Simulation summary

[revPBE] HfMoCN [P3m1]: average DOS within approximately ±0.4 eV of the Fermi level = 0.365 states/eV per atom
[DFT-r2SCAN] chalcopyrite BeSnAs2 [I-42d], (110) surface, 15.8 Å film: mean nearest-neighbor separation = 2.343 angstrom, height difference between the highest and lowest nuclei in the film = 14.46 angstrom, minimum distance between any two atoms = 2.213 angstrom